Simulation summary

Calculations on cubic Ba₄O₃ (P4̄3m, no. 215) ((111)-plane biaxial strain: +3.6%, cell clamped out of plane) with r2SCAN (remark: without LO-TO splitting) yield an ω_max(Γ) of 303 cm-1. With r2SCAN, we obtain for rhombohedral In₂Al₃N₅ (R3̄m, no. 166) (+2% strain applied along the [112̄0] axis) an atomic volume of 10.1 A^3/atom. Calculations on monoclinic Li₂BiSbSe₄ (P2/m, no. 10) with evGW0@PBEsol yield a calculated minimum direct band gap of 1.313 eV. With HSE06, we obtain for NbAl (Fd-3m) a DOS near EF (about ±0.2 eV) of 0.444 states/eV per atom.